Crystal & Space group & Case & Functional & Average distance from each atom to its closest neighbor [angstrom] & Film thickness (nucleus to nucleus) [angstrom] & min. internuclear distance [angstrom] \\
\hline
CoAg & P-6m2 & (11-20) surface, 8.0 Å film & DFT-PBEsol & 2.433 & 7.074 & 2.212 \\
ordered Zr0.5Ti0.5O2 (001) & I4_1/a, #88 & 10.4 Å film & DFT-PBEsol & 1.884 & 9.647 & 1.841 \\
palladosilicide (Pd2Si) & - & (10-10) surface plane, 16.8 Å film & DFT-PBEsol & 2.426 & 15.25 & 2.353 \\
TiCuAl4 & P4/nmm & (100) surface, 4.0 Å film & DFT-PBE & 2.528 & 3.810 & 2.412 \\